Simulation summary

Compound & Space group & Functional & Energy of mixing from HgTe and HgS in the F-43m structure [meV/atom] \\
\hline
ordered HgTe0.5S0.5 & No. 115 & PBEsol+D3(BJ) & 29.58 \\